With r2SCAN+rVV10, we obtain for a surface Ga atom (bonded to 3 As, and to N of the adsorbate; 0.2 Å below the adsorbate-free surface's top heavy atom) beside intact adsorbed Ta(NMe2)5 on bare GaAs(110) surface (adsorbed at a surface density of 0.74 × 10¹⁴ per cm²) a shortest Ga–As bond of 2.43 angstrom, a maximum bond distance r_max(Ga–As) of 2.52 angstrom and a Ga(surface)-N(adsorbate) bond distance of 2.03 angstrom.